DFT results

MnCrOF5 (space group P1) | r²SCAN+rVV10 | magnetic moment: 0.00 μB/atom